Computed values

orthorhombic Co-Ni compound Co4Ni [Immm, orthorhombic]
functional: PET-OMat-S (machine-learned potential)
bulk elastic modulus: 170 GPa

NbCo2Al3 [P4/mmm], (110) surface, 8.0 Å film
functional: MS-PBEl
theoretical bandgap: 0.0 eV

rhombohedral CdAlAsSe [R3m, rhombohedral]
functional: OFR2
volume: 25 Å³ per atom

Pt3Sn2 [Pnma]
functional: HSE
remark: doubtful: it includes the strain energy of another functional's geometry
formation energy: -0.6 eV per atom

Ti5V2C3 [R-3m], O substituting for C (site 1 of 2), 1 in 12
functional: HSE
remark: doubtful: it includes the strain energy of another functional's geometry
energy of substitution: -4.5 eV

monoclinic zinc tantalum oxide (Zn3Ta2O8) [C2/c, monoclinic], As_Zn (site 1 of 2), 1 in 6
functional: optB88-vdW
net μ_spin per cell: 1 μB
largest local spin magnetic moment μ_spin: 0.565 μB

Ag7In3 [P-1], neutral Ag vacancy (site 4 of 4), 30-atom cell, In-rich
functional: r2SCAN+D3(BJ)
defect formation enthalpy ΔH_f: 0.6 eV

orthorhombic Ba2Sr2TiCoO8 [Amm2, orthorhombic]
functional: HSE
magnetic moment: 0.1 μB per atom

hexagonal Ni-Cu-Al compound Ni2Cu3Al3 [P-62m, hexagonal], V_Cu^×, 24-atom cell
functional: r²SCAN
mean density of states in a window of roughly ±0.4 eV centred on E_F: 0.327 states/eV per atom

rhombohedral copper gallium phosphide (Cu4GaP10) [R3m, rhombohedral], Co_Cu (6-fold site), 1 in 8
functional: GGA-PBEsol
mean density of states in a window of roughly ±0.4 eV centred on E_F: 0.350 states/eV per atom
spin polarization around the Fermi energy: -2.56 %
net μ_spin per cell: 1.133 μB
largest local spin magnetic moment μ_spin: 0.747 μB

orthorhombic mercury zinc sulfide (HgZnS2) [Pna21, orthorhombic], (010) surface, 11.9 Å film
functional: r²SCAN
surface energy: 0.3 J/m^2

orthorhombic Cu2HgSiS4 [Pmn21, orthorhombic], Se_Hg, 1 in 4
functional: HSE
theoretical widest band gap in the vicinity of the Fermi level: 1.090 eV
theoretical gap between the highest occupied and lowest unoccupied levels: 0.339 eV